Simulation summary

a-Ta$_2$O$_5$ (4.7 OH/nm²), reaction [C4H9O3P]H* + MoCl5 → [C4H9O3P]MoCl4* + HCl at a full inhibitor layer of butylphosphonic acid (bound by BuPO3H2 + OH* → PC4H10O3* + H2O; 4.7 per nm²), slab cell with a surface area of 1.27 nm²; r2SCAN+rVV10 (remark: not checked against measurements; an unconfirmed saddle; one patch of a glass that a learned potential made; the slab has a lower form); transition-state energy (relative to the separated reactants): 1.74 eV; activation barrier (from the adsorbed state): 2.36 eV
a-SiO$_2$ (4.1 OH/nm²), (cyclopentadienyl)tris(dimethylamido)hafnium adsorbed on a full inhibitor layer of butylphosphonic acid (bound by BuPO3H2 + OH* → PC4H10O3* + H2O; 3.4 per nm²), less one molecule per cell,, slab cell with a surface area of 1.45 nm²; transition-state theory on ωB97M-V//r2SCAN+rVV10 (remark: not checked against measurements; one patch of a glass that a learned potential made; the slab has a lower form; with estimated vibrations); Arrhenius activation energy of molecular desorption (250 °C): 1.09 eV; log10 of the rate constant of molecular desorption in s⁻¹ (150 °C): 6.1; log10 of the rate constant of molecular desorption in s⁻¹ (250 °C): 8.6; log10 of the rate constant of molecular desorption in s⁻¹ (350 °C): 10.3
extra copper atom in amorphous SiOₓ where x = 1.5, average of the lowest-energy sites of the cells; r2SCAN+rVV10 on r2SCAN geometries (remark: not checked against measurements; the glass is a bond-switching model); transition level above valence band (+1/0): 1.59 eV; transition level above valence band (0/-1): 2.06 eV
thermal ALD of NiSi on Ni/Si-terminated NiSi(111) from Ni(dmap)2, then SiHCl3, then H2, doses: 10 Pa for 2 s then 100 Pa for 10 s then 100 Pa for 10 s, with 5 s purges, dmap: 1-dimethylamino-2-propoxide; a mean-field microkinetic model on r2SCAN+rVV10//rev-vdW-DF2 (worse than guessing on published processes) (remark: this model missed its lab check; the precursor already loosens a ligand as it lands; the model has no sink for the precursor's carbon, so any that stays limits growth; saturation is unsure, as dense layers rebuild the surface; no growth of NiSi, with solid C favoured; that may be false, as this functional puts deposition too far uphill; not yet steady); net Ni growth per cycle (200 °C): 0.0089 atoms/nm²; net Si growth per cycle (200 °C): 0.00 atoms/nm²
amorphous WO3 with 4.1 OH per nm² (a model of tungsten's native oxide), tetrakis(dimethylamido)hafnium adsorbed on a full inhibitor layer of acetic acid (bound by AcOH + OH* → C2H3O2* + H2O; 3.4 per nm²), less one molecule per cell,, 1.46 nm² cell; rev-vdW-DF2//r2SCAN+rVV10 (remark: not checked against measurements; one patch of a glass that a learned potential made); molecular adsorption energy (negative if bound): -1.27 eV
amorphous-phase InGaZnO$_4$, reaction Ga-O + H2 → Ga-H + H-O of one molecule with one Ga-O bond, at one 2.01 Å bond picked as typical, with the attacked Ga bonded to 5 O, and the leaving O to 2 Ga and 2 Zn at angles of 89°, 106° and 126° to the bond, at the transition state; r2SCAN+rVV10 (remark: a learned potential made the glass; other bonds change too; reducing the cations instead may be far more favourable); imaginary wavenumber with the rest of the glass held still: 348 cm-1; distance from the attacked Ga to the leaving O: 3.33 Å; distance from the attacked Ga to the molecule's attacking H: 1.78 Å; distance from the molecule's attacking H to the transferred H: 0.83 Å; distance from the leaving O to the transferred H: 1.44 Å
diamond cubic Si [Fd-3m], Ge on Si's site next to interstitial N, charge 0, spin 1/2, about Cs symmetry, nucleus: Si with 1 N at 1.77 Å and 4 Si at 2.33 to 2.66 Å, 2.66 Å from the atom with the most spin; HSE06 (remark: rough, as it's sensitive to the k-mesh; the isotropic part lacks core polarization); isotropic ²⁹Si hyperfine coupling a: -18.2 MHz; axial ²⁹Si hyperfine coupling b (A∥ = a + 2b): -1.72 MHz
Zr at the (10$\bar{1}$1)[1$\bar{2}$10] symmetric tilt grain boundary of hcp Ru, solute concentration at the boundary of 1 atom/0.66 nm²; r2SCAN (remark: this method missed its lab check); segregation energy from a substitutional site in bulk Ru (negative if bound) (most stable site): -0.59 eV
Ta at the grain boundary of a Σ5 (001) twist bicrystal of fcc Rh, replacing Rh, 2.77 solute atoms per nm²; r2SCAN (remark: the solute changed the boundary's structure); shortest Ta-Rh distance: 2.66 Å; Bader charge of the Ta solute: 1.64 e; expansion normal to the boundary, relative to the clean one: 0.05 Å
reaction in which the F⁻ anion, accompanied by the NH$_4$⁺ cation, splits the Si–C bond of Si(OSiH$_3$)$_3$–CH$_3$ (a cluster model of a low-dielectric-constant organosilicate) in water, 1 M pre-complexed etchant, +3 explicit H2O, direct reaction, no adduct formed; ωB97M-V/SMD//B3LYP-D4 (remark: this method missed its lab check); Gibbs energy of the reactant complex relative to the separated reactants (25 °C): 35.1 kJ/mol; Gibbs energy of the transition state relative to the separated reactants (Si-F forms, Si-C breaks and H transfer, 25 °C): 180.7 kJ/mol; Gibbs energy of the product complex relative to the separated reactants (25 °C): -63.0 kJ/mol
sinoite (Si$_2$N$_2$O), O on the N site, charge +1, atom: O with 3 Si at 1.77 to 1.80 Å, part of the defect; HSE06 ΔSCF on r2SCAN geometries (remark: such values missed their lab check); core-level O 1s binding-energy shift (relative to the perfect crystal): 3.04 eV
Ag atom inserted into amorphous W$_2$C, starting positions at the largest voids, after relaxation, mean over sites; PBEsol on r2SCAN geometries (remark: the same calculation in r2SCAN missed its lab check; a learned potential made the glass; the glass settled further at some sites; single hops understate the barrier to diffusion); barrier of the easiest single hop: 2.56 eV; solution energy at the easiest hop's saddle (against bulk Ag): 4.80 eV
Sb_Si substitutional defect at the coincidence-site interface of tetragonal-phase WSi$_2$(110) and Ti-terminated TiN(111), areal solute density 1/0.71 nm⁻², commensurate 4:9 surface cells, θ = 0.2°, ε(TiN) = 1.2%, 0.4%; r2SCAN (remark: not checked against measurements; an idealized interface, with no sites tried inside the TiN); segregation energy from a substitutional site in bulk WSi2 (negative if bound) (most stable site): -0.78 eV
zincblende InP, Ga dopant on a P site, total spin moment of 3 μB in the +1 charge state and 2 μB in the 0 charge state; r2SCAN (remark: the same atoms are lower as another defect; the spin is unsure; such energies were too low in their lab check); vertical emission energy if radiative (electron capture at charge +1): 0.55 eV; vertical photoionization energy (electron release from charge 0): 1.02 eV; vertical photoionization energy (hole release from charge +1): 0.48 eV
P2 adsorbed on Al-terminated RuAl(100); optB88-vdW//rev-vdW-DF2 (remark: the same calculation in rev-vdW-DF2 missed its lab check); formation energy (against PH3(g) and H2(g)): -1.51 eV
clean (110) surface of tungsten, tetraisopropoxohafnium adsorbed on a full inhibitor layer of butanethiol (bound by BuSH → C4H9* + S* + ½ H2; 2.7 per nm²), less one molecule per cell,, slab cell with a surface area of 1.48 nm²; rev-vdW-DF2//r2SCAN+rVV10 (remark: not checked against measurements); molecular adsorption energy (negative if bound): -1.72 eV